{"formula": "Si-site Ge near the a-SiO₂/a-InGaZnO₄ interface", "case": "within a-SiO₂, 0.9 Å beyond interface 2, first shell of 4 O", "xc": "r2SCAN", "remark": "one site in one model; shallow levels aren't counted", "stable charge across the gap of amorphous InGaZnO4 [e]": 0.00}